First-principles data

Within r2SCAN meta-GGA, orthorhombic Ba5B3O9CN (C222_1) is found to have a net magnetization of 0.00 μB per atom.
Within r2SCAN meta-GGA, hexagonal TmPm3 (P6_3/mmc) (remark: 4f moments left out) is found to have a maximum on-site magnetic moment of 0.20 Bohr magnetons, a saturation magnetic polarisation Js of 0.00 T, a magnitude of the spin polarization at the Fermi level of 0.00 % and an energy of the lowest non-ferromagnetic order relative to the ferromagnetic state of -7 meV per magnetic atom.